Calculated properties

wz-Zn0.67Mg0.33O with La and compensating vacancies on 4.17% and 2.08% of the cation lattice sites, respectively, zero stress, one Zn29Mg16La2O48 special quasirandom structure (SQS) | r²SCAN (remark: the same calculation in r2SCAN+rVV10 missed its lab check) | ion-clamped dielectric constant perpendicular to c: 3.63 | out-of-plane optical dielectric constant (parallel to c): 3.70
Li-doped wurtzite ZnO with 4.17% cation substitution and compensating O vacancies on 2.08% of O sites, zero stress, one Zn46Li2O47 special quasirandom structure (SQS) | LDA (remark: the same calculation in r2SCAN+rVV10 missed its lab check) | ion-clamped dielectric constant perpendicular to c: 4.94 | out-of-plane optical dielectric constant (parallel to c): 4.96
Ca-substituted wurtzite ZnO (50% cation-site substitution), zero stress, one Zn24Ca24O48 special quasirandom structure (SQS) | r2SCAN+rVV10 (remark: this method missed its lab check) | ion-clamped dielectric constant perpendicular to c: 3.63 | out-of-plane optical dielectric constant (parallel to c): 3.63